Computed values

a-Si21.5Y8.5Ta4.1O65.9 / HSE06 (remark: a learned potential made the glass) / calculated E_gap (incl. tail states): 5.42 eV
amorphous Si66Ta27Ti7 oxide / r2SCAN (remark: a learned potential made the glass) / calculated E_gap (incl. tail states): 3.88 eV
a-La14.1Si14.1Y8.9O62.8 / HSE06 (remark: a learned potential made the glass) / calculated E_gap (incl. tail states): 5.55 eV